DFT results

In2CuPd3(110) (P4/mmm), 4.6 Å film / HSE12s (remark: doubtful) / WF: 4.45 eV
ordered CaIn0.5Ga0.5N (P4mm), neutral Ga(N) center (next to 1 Ga), 24-atom cell / HSE06 / density of electronic states g(E) within roughly 0.4 eV on either side of the Fermi level: 0.169 states/eV per atom